Calculated properties

Compound	Symmetry	System	Functional	Remark	Result
HF-induced splitting of Y(OH)F(H2O)-OY(OH)2(H2O) (Y2O3 model cluster) at its Y–O bond with H3O⁺ as co-reactant under aqueous conditions	-	3 further explicit waters, etchant at 1 mol/L, its parts already together, a path on which the metal first binds the new group	ωB97M-V/C-PCM//B3LYP-D4	this method missed its lab check; includes the metal's uptake of water; the metal may hold too few waters; forms with a further bridge, which can be much lower, were left out	Gibbs free energy of association of the separated reactants into the reactant complex at 25 °C -252.0 kJ mol⁻¹; ΔG(separated reactants → product complex) at 25 °C -270.2 kJ mol⁻¹
germanium dangling bond with two Si back-bonds and one Ge back-bond near the SiO2/Si0.25Ge0.75(001) interface, Si0.25Ge0.75 relaxed	-	0.9 Å into the Si0.25Ge0.75 from interface 1, total charge 0, reaction: Ge• + HCl → Ge-Cl + H	LC-ωPBE	one path at one site in one model; not checked against measurements	reaction energy referenced to isolated reactants, with the products fully separated 1.00 eV
a-InGaZnO (In:Ga:Zn = 1:3:6)	-	Ga atom (with a share of the trapped electrons; neighbours O at 1.88, 1.92 and 1.93 Å; nearest metal Zn at 2.51 Å; 1.66 Å from the defect) at an O vacancy holding one H (charge -1; as H on metal; the missing O was bonded to 1 In, 1 Ga and 2 Zn; nearest metals Zn at 1.5 Å, Ga at 1.7 Å, Zn at 2.0 Å, In at 2.6 Å and Ga at 3.5 Å)	r2SCAN ΔSCF	not checked against measurements; a learned potential made the glass; metals trap two of the electrons, and in HSE06 such forms are almost never as stable as charge +1; without the cell's charged background, about 0.2 eV higher per unit of positive charge	Ga 2p core-level shift (CLS) from the mean Ga binding energy in the pristine film -0.45 eV
Ga-Zn-O in the amorphous phase (Ga:Zn at. ratio 2:1)	-	Zn atom (bonded to 4 O; 3.21 Å from the defect) at interstitial H (charge -1; as a hydroxyl; nearest metals Ga at 2.4 Å, Zn at 2.5 Å, Zn at 3.1 Å, Ga at 3.1 Å and Zn at 3.2 Å)	HSE06 on r2SCAN geometries	such values missed their lab check; a learned potential made the glass; it may ionize in a larger cell; metals trap two of the electrons	electric quadrupole interaction constant C_Q(⁶⁷Zn) 21.2 MHz
HfZrO4	Pc	Cr on Hf's site, polar orthorhombic phase, Hf and Zr in alternate (001) planes, charge -1, spin 3/2, about C1 symmetry	r2SCAN on HSE06 geometries	-	total net spin on chromium atoms 2.85 electrons; total net spin on hafnium atoms 0.01 electrons; total net spin on oxygen atoms 0.11 electrons; total net spin on zirconium atoms 0.03 electrons
GaAs (F-43m) with Ca on 1.56% of the Ga sites (3.4×10²⁰ cm⁻³)	-	periodic array of neutral dopants, at the undoped r2SCAN lattice, no spin-orbit coupling	LAK on r2SCAN geometries	not checked against measurements	E_VBM − EF 0.102 eV; εc − εF 1.491 eV
monoclinic HfO2	No. 14	S_O-Zr_Hf, charge +1, spin 1/2, on the O site with 3 Hf at a mean 2.08 Å, about C1 symmetry, nucleus: O with 1 Zr at 2.06 Å and 2 Hf at 2.10 to 2.15 Å, 3.0 Å from the atom with the most spin	HSE06	this charge is never the stable one	¹⁷O principal hyperfine coupling constant (smallest in magnitude) -2.24 MHz; oxygen-17 hyperfine interaction tensor eigenvalue with the middle absolute value -2.28 MHz; oxygen-17 hyperfine interaction tensor eigenvalue farthest from zero -13.8 MHz; core spin-polarisation contribution to A_iso(¹⁷O) 3.00 MHz
Mg1 O1	-	Sc_Mg-Vac_Mg, charge +1, spin 1, about C2v symmetry, nucleus: Sc with 6 O at 2.04 to 2.18 Å, part of the defect, 4.6 Å from the atom with the most spin	DD-PBE0 on HSE06 geometries	transition-metal guests' couplings missed their lab check; HSE06, which gave the structure, may spread the hole too far	isotropic component of the ⁴⁵Sc hyperfine interaction -0.09 MHz; anisotropic hyperfine constant b of ⁴⁵Sc (A∥ = a + 2b) 0.14 MHz
antiparallel bilayer of H-WTe2 on ZrS2 in AbC AcA stacking	-	sites lettered from the bottom, anions in capitals, strained to a common lattice	rev-vdW-DF2	not checked against measurements; rough, as the gap is nearly or fully closed	valence-band maximum (VBM) vs. vacuum above the slab -4.980 eV; vacuum-aligned CBM (top-side vacuum reference) -5.060 eV
α-AlF3(01-12) with one added AlF3 unit	-	ligand transfer F* + Hhfac → hfac* + HF, which hands hfac to the added Al atom (originally bonded to 5 F), 1.92 nm² cell	transition-state theory on ωB97M-V//r2SCAN+rVV10	r2SCAN+rVV10 missed its lab check on barriers; a higher saddle may lie on the way; a lower path may exist; the barrier may be largely the molecule's release from another site; the products lie above the transition state	log10 k (k in s⁻¹) at 150 °C, starting from the adsorbed state -11.4; log10 k (k in s⁻¹) at 250 °C, starting from the adsorbed state -6.8; log10 k (k in s⁻¹) at 350 °C, starting from the adsorbed state -3.7
cubic rocksalt (B1) AlN with magnesium and tungsten substituting 12.5% and 4.17% of the cations, respectively	-	stress-free, one quasi-random Al40Mg6W2N48 cell	HSE06 on r2SCAN+rVV10 geometries	the same calculation in r2SCAN+rVV10 missed its lab check	energy difference from the wurtzite phase, E − E_wurtzite 176.3 meV per formula unit
amorphous In-Ga-Zn oxide (In:Ga:Zn = 1:4:1)	-	O atom (bonded to 3 Ga; 3.15 Å from the defect) at interstitial H (charge -1; as a hydroxyl; nearest metals Ga at 2.4 Å, Zn at 2.5 Å, Ga at 2.8 Å, In at 2.8 Å and Zn at 3.0 Å)	r2SCAN	such values missed their lab check; a learned potential made the glass; metals trap two of the electrons, and in HSE06 such forms are almost never as stable as charge +1	¹⁷O quadrupole coupling constant (C_Q) 5.00 MHz; electric-field-gradient (EFG) asymmetry η 0.55
reaction Ni(iPr-dad)* → Ni* + iPr-dad* on Ni/Si-terminated NiSi(010) (axes b < a < c)	-	iPr-dad: 1,4-diisopropyl-1,4-diazabutadiene	r2SCAN+rVV10//rev-vdW-DF2	the same calculation in rev-vdW-DF2 missed its lab check; the surface itself rearranges	barrier height from the adsorbed reactant to the transition state 0.56 eV
monoclinic Ga2O3	-	S_O-Vac_O, on the O site with 3 Ga neighbours at a mean 1.91 Å and the O site with 3 Ga neighbours at a mean 1.87 Å, net spin 1 μB at charge +1 and 0 μB at charge 0, in a metastable form at charge +1	DD-r2SCAN	one charge is never the lowest (negative U); such values missed their lab check	vertical emission energy for recombination of a conduction band electron with the defect in charge state +1 1.39 eV; vertical photoionisation energy for electron release from charge state 0 3.97 eV
amorphous In-Ga-Zn oxide (In:Ga:Zn = 5:1:3)	-	Zn atom (bonded to 4 O at 1.91 to 2.15 Å), defect-free, quenched sample 5	r2SCAN	such values missed their lab check; a learned potential made the glass	electric quadrupole interaction constant C_Q(⁶⁷Zn) -33.2 MHz; electric-field-gradient (EFG) asymmetry η 0.55
initially clean Ru(10-10) after adsorption of 17.4 H atoms per nm²	-	0.92 nm² cell	rev-vdW-DF2//r2SCAN+rVV10	r2SCAN+rVV10 missed its lab check on level shifts; r2SCAN+rVV10's magnetism here may be an artefact	work function 5.30 eV; work-function difference, modified minus unmodified surface 0.29 eV
β-Si3N4(0001) with 6.0 NH2 and 6.0 NH per nm²	-	reaction N-Ta(NtBu)(NEt2)2* + NH3 + NH3 → N-Ta(NtBu)(NH2)(NEt2)* + HNEt2 + NH3 (co-reactant's ligand exchange; following N-H* + Ta(NtBu)(NEt2)3 → N-Ta(NtBu)(NEt2)2* + HNEt2; the grafted Ta is bonded to one NH of the surface), 1.50 nm² cell	r2SCAN+rVV10	-	new Ta-N bond length in the product 1.98 Å
Ga-Zn-O in the amorphous phase (Ga:Zn at. ratio 1:5)	-	O atom (bonded to 1 Ga and 2 Zn; 2.68 Å from the defect) at an O vacancy (charge 0; the missing O was bonded to 4 Zn; nearest metals Zn at 1.5 Å, Zn at 1.7 Å, Zn at 2.4 Å, Zn at 2.9 Å and Zn at 3.0 Å)	r2SCAN	not checked against measurements; a learned potential made the glass; includes a lasting rearrangement of the glass; with the core hole its sign may differ	initial-state O 1s core-level shift (CLS) from the mean O binding energy in the defect-free film -0.36 eV; initial-state O 1s core-level binding energy shift relative to the same atom in the defect-free structure 0.26 eV
O1 Sr1	No. 225	cleavage fracture on (210) planes, cut between atomic planes 1.15 Å apart, with Sr and O outermost on both sides	PBEsol on rescaled r2SCAN geometries	not checked against measurements; may depend on the slab's thickness	relaxed work of separation W_sep in the 1×1 surface cell (both surfaces combined) 1.829 J/m^2
4H-SiC	-	C_Si-Vac_Si, on the hexagonal site of Si and the quasi-cubic site of Si, net spin 3 μB at charge -1 and 2 μB at charge -2	HISS	the spin is unsure; such values missed their lab check	vertical emission energy for recombination of a conduction band electron with the defect in charge state -1 0.54 eV; vertical photoionisation energy for electron release from charge state -2 1.33 eV; vertical photoluminescence energy for hole capture at charge -2 2.35 eV; vertical photoionisation energy for hole release from charge state -1 3.14 eV
reaction NiCpN* → Ni(Cp)* + N* on Al-terminated NiAl(100)	-	-	RPBE//rev-vdW-DF2	this method puts whole depositions too far uphill	reaction energy relative to isolated adsorbed species, without coadsorbate interactions -1.53 eV
pristine GaN (10-10) facet	-	surface Ga atom (bonded to 3 N, and to C of the adsorbate; 0.1 Å above the adsorbate-free surface's top heavy atom) beside intact adsorbed CO, coverage 1.01 per nm²	PBEsol ΔSCF on r2SCAN+rVV10 geometries	its lab check passed, but had no case like this; its calibration, in a metal, may not carry over	EB(Ga 2p3/2) (adsorbate-free surface E_vac = 0, calibrated to one experimental line) 1121.85 eV
a-InGaZnO (In:Ga:Zn = 1:2:1)	-	O atom (bonded to 2 Ga and 1 Zn; 3.15 Å from the defect) at an O vacancy (charge 0; the missing O was bonded to 1 In, 1 Ga and 1 Zn; nearest metals Ga at 1.7 Å, Zn at 1.7 Å, In at 2.9 Å, Ga at 3.1 Å and Ga at 3.2 Å)	r2SCAN	such values missed their lab check; a learned potential made the glass; includes a lasting rearrangement of the glass	¹⁷O quadrupole coupling constant (C_Q) 5.41 MHz; electric-field-gradient (EFG) asymmetry η 0.10
clean InN(0001) with a 2×2 In-adatom reconstruction	-	reaction PH3(g) → PH2* + H* (dissociative adsorption; PH2 goes to the In rest atom and H to the In adatom) at an adatom and the nearest rest atom (bare In and bare In), 1.30 nm² cell	transition-state theory on HSE06-D3(BJ)//r2SCAN+rVV10	r2SCAN+rVV10 missed its lab check on barriers; its electronic state is in doubt; the surface has already gained unpaired spins	log10 k (s⁻¹) for barrier crossing from the adsorbed state, 400 °C 7.7; log10 k (s⁻¹) for barrier crossing from the adsorbed state, 550 °C 8.6; log10 k (s⁻¹) for barrier crossing from the adsorbed state, 700 °C 9.2